{"compound": "Tl2BrCl", "space_group": "Fm-3m", "method": "r²SCAN shifted to the HSE06 gap with spin–orbit coupling", "static index of refraction (electronic only)": 2.40, "ion-clamped dielectric constant": 5.74, "refractive index at a wavelength of 589 nm": 2.60, "E_onset (direct absorption, α = 1/μm) [eV]": 2.34, "theoretical onset–gap separation (E_onset − E_gap) [eV]": 0.51, "E_onset (direct absorption, α = 10/μm) [eV]": 3.52}
{"compound": "NaScF4", "space_group": "P31", "method": "r²SCAN shifted to the HSE06 gap", "static index of refraction (electronic only)": 1.46, "ion-clamped dielectric constant": 2.14, "refractive index at a wavelength of 589 nm": 1.47, "birefringence Δn at long wavelengths": 0.021, "optical birefringence at 589 nm": 0.022, "Abbe number Vd": 82, "experimental value": "NaScF4 (hexagonal): refractive index = 1.431 (at 589 nm, in the basal plane)"}